Calculated properties

| formula | symmetry | system | method | remark | result |
|---|---|---|---|---|---|
| CdI2-type hafnium disulfide | - | Ni_i center | r²SCAN+rVV10 with HSE06 band edges | a lower state may be missing; less sure for a partly filled d or f shell | (+2/0) level relative to the valence band maximum 0.90 eV; (+2/0) level's depth below the conduction band minimum 0.96 eV |
| α-Al2O3 | R-3c | La on Al's site next to a vacancy of O, charge +2, atom: O with 4 Al at 1.85 to 2.16 Å and 1 La at 2.80 Å, 2.6 Å from the defect | r²SCAN ΔSCF | such values missed their lab check | change in oxygen 1s binding energy from its perfect-crystal value 0.64 eV; O 1s initial-state CLS vs. defect-free bulk 0.92 eV; final-state contribution to the O 1s core-level shift relative to the perfect crystal -0.28 eV |